bare Cu(111), ordered monolayer of the alcohol C12H26O (R-OH → RO* + ½ H2, R = dodecyl), 4.55 molecules per nm², 1 per cell; BEEF-vdW on rev-vdW-DF2 geometries (remark: not checked against measurements); reaction energy per molecule (from the uncoated surface and the gas, negative if favourable): -0.71 eV; work function of the uncoated surface: 4.98 eV
(110) face of bare tungsten, ordered monolayer of the sulfonic acid C6H6O3S (R-SO3H → RSO3* + ½ H2, R = phenyl), 4.04 molecules/nm², 2 per cell; optB88-vdW on rev-vdW-DF2 geometries (remark: not checked against measurements); reaction energy per molecule (from the uncoated surface and the gas, negative if favourable): -2.99 eV
clean (111) facet of Cu2O, ordered monolayer of the phosphonic acid C6H6F9O3P (R-PO(OH)2 → RPO3H* + H*, R = 1H,1H,2H,2H-perfluorohexyl, H* on a surface anion), 3.23 molecules/nm², 1 per cell; BEEF-vdW on rev-vdW-DF2 geometries (remark: not checked against measurements; a non-stoichiometric surface may be more stable; includes a rearrangement of the surface); reaction energy per molecule (from the uncoated surface and the gas, negative if favourable): -2.50 eV
bare (0001)-oriented α-Al2O3 substrate, ordered monolayer of the carboxylic acid C3H6O2 (R-COOH → RCOO* + H*, R = ethyl, H* on a surface anion), 3.41 molecules/nm², 2 per cell; rev-vdW-DF2 (remark: not checked against measurements; a surface atom has sunk, which raises the work function, and another form may be as low); reaction energy per molecule (from the uncoated surface and the gas, negative if favourable): -2.40 eV; reaction energy per area (from the uncoated surface and the gas, negative if favourable): -8.2 eV/nm²
bare monoclinic HfO2(001), ordered monolayer of the thiol C18H38S (R-SH → RS* + H*, R = octadecyl, H* on a surface anion), 3.79 molecules per nm², 1 per cell; BEEF-vdW on rev-vdW-DF2 geometries (remark: not checked against measurements); reaction energy per molecule (from the uncoated surface and the gas, negative if favourable): -2.10 eV